Compound	System	Functional	Remark	Result
aqueous cleavage of the Si-N bond of SiH3-NHSiH3 (a cluster model of hydrogen-rich nitride or polysilazane) by F⁻	3 extra explicit H2O, [etchant] = 1 M, associative pathway	DLPNO-CCSD(T)/CBS//B3LYP-D4 plus ωB97M-V/SMD solvation	this method missed its lab check	G_rel of the reactant complex (RC) at 25 °C, with the infinitely separated reactants set to zero 24.8 kJ/mol; free energy of the Si–F bond-forming transition state TS1 relative to the isolated reactants at 25 °C 46.5 kJ/mol; ΔG of the first intermediate (adduct) vs. separated reactants at 25 °C 42.7 kJ/mol; Gibbs free energy of the second transition state (H transfer) relative to the separated reactants at 25 °C 70.8 kJ/mol; Gibbs free energy change from the separated reactants to the second intermediate, an adduct, at 25 °C 58.7 kJ/mol; free energy of the product complex with respect to the isolated reactants at 25 °C 18.3 kJ/mol
electron attachment to an isolated SbH2(NH2) molecule with dissociation into neutral SbH2 and the NH2⁻ anion	-	PBE0-D3(BJ)//ωB97X-D3(BJ)	not checked against measurements	thermochemical threshold at 0 K 1.94 eV
gaseous SnClBr	name: bromochlorotin	ωB97M-V//ωB97X-D3(BJ)	-	Br 4p contribution to the orbital from which the electron is removed in vertical ionisation 36 %; Sn 5s contribution to the orbital from which the electron is removed in vertical ionisation 25 %; Cl 3p contribution to the orbital from which the electron is removed in vertical ionisation 20 %; Sn 5p contribution to the orbital from which the electron is removed in vertical ionisation 17 %; rms radius of the hole orbital for vertical ionization 2.2 Å
bare m-HfO2(-111) surface	ordered monolayer of the thiol C12H10S (R-SH → RS* + H*, R = biphenyl-4-yl, H* on a surface anion)	rev-vdW-DF2	not checked against measurements; a small difference, which magnifies errors; at one density or more, protons moved, so the layer isn't quite the equation's product	energy change per molecule added on taking the packing density from 2.29 to 4.58 per nm² (negative if energy is released) -0.8 eV
NO(ads) on NiAl(110), mixed Al–Ni termination	simulation cell of 0.94 nm² in the surface plane	r2SCAN+rVV10//rev-vdW-DF2	not checked against measurements; at best metastable in rev-vdW-DF2	mean energy of adsorption per adsorbed species at 12.8 nm⁻² (more negative = stronger binding, zero = unbound) -1.50 eV
gas-phase reaction SiH3(NEt2) + NH3 → SiH2(NH2)(NEt2) + H2	-	CCSD(T)//PBE0-D3(BJ)	not checked against measurements; the barrier from the reactants' complex may be much higher	H_TS − ΣH(separated reactants) at 298 K, one step 149.4 kJ/mol
wurtzite GaN	Mn on the Ga site next to the Ga vacancy, total magnetic moment 4 μB for q = +1 and 5 μB for q = 0	DD-r2SCAN	the spin is unsure	charge-state transition level (0/1+) referenced to the VBM 1.11 eV; charge-state transition level (0/1+) under the CBM 2.58 eV
the reaction N2* → 2 N* on Al/Sc-terminated Al3Sc(111)	-	optB88-vdW//rev-vdW-DF2	the same calculation in rev-vdW-DF2 missed its lab check	activation energy from the adsorbed reactant 0.28 eV; transition-state level on the energy profile, with the gas-phase reactant as zero -0.79 eV